Simulation summary

Formula; Space group; Case; Theory; Result
BaSrTi2O6; Fm-3m; +1% biaxial strain in the (110) plane; rigid-ion Morse (force field); "E_strained − E_unstrained 2.655 meV atom⁻¹; average in-plane stress (σ_xx + σ_yy)/2 (tensile > 0) 3.364 GPa"
InAl2P3; Pmm2; -3.6% biaxial strain in the (010) plane, other dimensions held; MACE-MPA-0 (machine-learned potential); "E_strained − E_unstrained 40.49 meV atom⁻¹; average in-plane stress (σ_xx + σ_yy)/2 (tensile > 0) -8.455 GPa"
Al3GaIn2N6; Cm; biaxially strained by -1.5% in the (001) plane; PET-OMat-S (machine-learned potential); "E_strained − E_unstrained 5.541 meV atom⁻¹; average in-plane stress (σ_xx + σ_yy)/2 (tensile > 0) -4.788 GPa"
ordered W0.5Mo0.5O3; P21; uniaxially strained by +3% along [100], zero transverse strain; PBEsol; "E_strained − E_unstrained 4.030 meV atom⁻¹; uniaxial stress (tension positive) 3.301 GPa"
zinc-blende CdTe; F-43m; +1% biaxial strain in the (110) plane; PET-OMAD-S (machine-learned potential); "E_strained − E_unstrained 1.430 meV atom⁻¹; average in-plane stress (σ_xx + σ_yy)/2 (tensile > 0) 0.668 GPa"
AsTe; Fm-3m; biaxially strained by +1% in the (111) plane; PBE; "E_strained − E_unstrained 0.606 meV atom⁻¹; average in-plane stress (σ_xx + σ_yy)/2 (tensile > 0) 0.557 GPa"
silicon(IV) oxide; C2/c; biaxially strained by -1.5% in the (001) plane; PBE; "E_strained − E_unstrained 1.849 meV atom⁻¹; average in-plane stress (σ_xx + σ_yy)/2 (tensile > 0) -1.078 GPa"
Al2NP; P3m1; sheared by +2.25% between the [0001] and [1-100] axes; LDA; "E_strained − E_unstrained 1.128 meV atom⁻¹; shearing stress 1.087 GPa"
wurtzite InP; P63mc; +3.6% uniaxial strain along [0001], other dimensions held; Vashishta (force field); "E_strained − E_unstrained 13.43 meV atom⁻¹; uniaxial stress (tension positive) 4.528 GPa"
TaPO5; C2/c; -1.2% biaxial strain in the (100) plane; PBEsol; "E_strained − E_unstrained 2.751 meV atom⁻¹; average in-plane stress (σ_xx + σ_yy)/2 (tensile > 0) -2.407 GPa"
cubic perovskite strontium titanium trioxide; -; biaxially strained by +2% in the (001) plane; PBE; "E_strained − E_unstrained 10.46 meV atom⁻¹; average in-plane stress (σ_xx + σ_yy)/2 (tensile > 0) 6.453 GPa"
Sn2Ba3; P43212; -1.5% uniaxial strain parallel to [001]; r2SCAN; "E_strained − E_unstrained 1.497 meV atom⁻¹; uniaxial stress (tension positive) -0.735 GPa; hole effective mass (harmonic mean over directions) 0.823 mₑ"